crystal & case & theory & remark & result \\
\hline
amorphous SiO2 with 4.1 OH per nm² & reaction O-H* + MoO2Cl2 → O-MoO2Cl* + HCl at a full inhibitor layer of CF3COOH (bound by CF3COOH + OH* → C2O2F3* + H2O; 3.4 per nm²), 1.45 nm² cell & r2SCAN+rVV10 & one patch of a glass that a learned potential made; the slab has a lower form & Bader charge of the reacting O atom at the transition state -1.46 e; Bader charge of the reacting H atom at the transition state 0.48 e; Bader charge of the reacting Mo atom at the transition state 2.57 e; Bader charge of the reacting Cl atom at the transition state -0.48 e \\
amorphous HfO2 surface with an OH density of 6.7 nm⁻² & reaction O-H* + HfCp(NMe2)3 → O-Hf(C5H5)(NMe2)2* + HNMe2 (HfCp(NMe2)3 = (cyclopentadienyl)tris(dimethylamido)hafnium) at a full inhibitor layer of CF3COOH (bound by CF3COOH + OH* → C2O2F3* + H2O; 4.2 per nm²), 1.19 nm² cell & r2SCAN+rVV10 & an unconfirmed saddle; one patch of a glass that a learned potential made & Bader charge of the reacting O atom at the transition state -1.26 e; Bader charge of the reacting H atom at the transition state 0.52 e; Bader charge of the reacting Hf atom at the transition state 2.36 e; Bader charge of the reacting N atom at the transition state -1.22 e \\
adsorbate-free amorphous Al2O3 & reaction SiMe3(NMe2) → SiC4H12N* + CH3* (SiMe3(NMe2) = (dimethylamino)trimethylsilane), 1.11 nm² cell & r2SCAN+rVV10 & one patch of a glass that a learned potential made & Bader charge of the reacting O atom at the transition state -1.70 e; Bader charge of the reacting Al atom at the transition state 2.56 e; Bader charge of the reacting Si atom at the transition state 3.02 e; Bader charge of the reacting C atom at the transition state -0.72 e \\